Q: What does r²SCAN+rVV10 give for BaPbS2 [R-3m]?
A: The ΔH_f is -1.54 eV atom⁻¹.

Task: estimate the PBEsol result for KNaSn2O3 [Cm].
Answer: ΔH_f -1.44 eV atom⁻¹

Task: estimate the r²SCAN+rVV10 result for Pb2SI2 [R-3m].
Answer: ΔH_f -0.69 eV atom⁻¹

Task: estimate the r²SCAN result for LuNiGa5 [P4/mmm].
Answer: ΔH_f -0.46 eV atom⁻¹

Task: estimate the r²SCAN result for BaCu [P6_3/mmc].
Answer: ΔH_f -0.04 eV atom⁻¹

Q: What does r²SCAN+rVV10 give for Ba2YPaO6 [Fm-3m]?
A: The ΔH_f is -3.66 eV atom⁻¹.

Task: estimate the r²SCAN result for InS [Pnma].
Answer: ΔH_f -0.70 eV atom⁻¹
Experiment gives InS (Pnnm) a formation enthalpy of -32 kcal/mol (298 K).

Q: What does r²SCAN+rVV10 give for SrGaCl3 [R3c]?
A: The ΔH_f is -1.98 eV atom⁻¹.

Q: What does r²SCAN give for yellow TlI?
A: The ΔH_f is -0.76 eV atom⁻¹.
Measurements on TlI (Cmcm) find a formation enthalpy of -29.7 kcal/mol (298 K).

Task: estimate the PBEsol result for CaNiN [P4/mmm].
Answer: ΔH_f -0.71 eV atom⁻¹

Task: estimate the r²SCAN result for L12 HfPt3 [Pm-3m].
Answer: ΔH_f -1.15 eV atom⁻¹
Measurements on HfPt3 (P63/mmc) find a formation enthalpy of -513 kJ/mol (298 K).

Q: What does r²SCAN give for Li5Nb5W3O24 [R3]?
A: The ΔH_f is -2.63 eV atom⁻¹.

Q: What does r²SCAN+rVV10 give for K2PdH8F12 [P-1]?
A: The ΔH_f is -1.90 eV atom⁻¹.

Q: What does r²SCAN give for Cu2CdBr4 [I-4]?
A: The ΔH_f is -0.62 eV atom⁻¹.

Q: What does r²SCAN+rVV10 give for CsAgZnTe2 [Cmme]?
A: The ΔH_f is -0.66 eV atom⁻¹.

Q: What does r²SCAN+rVV10 give for SbAs [Fm-3m]?
A: The ΔH_f is 0.06 eV atom⁻¹.